Calculated properties

VHf4S8Se2 in Cm, free-standing 2D crystal, 1-layer
functional: HISS
largest single-site spin moment (m_max): 1.121 μB

CuAl in P2_1/m, (010) facet, 11.9 Å slab
functional: HSE06 hybrid DFT
remark: doubtful: it includes the strain energy of another functional's geometry
specific surface energy: 1.31 J/m2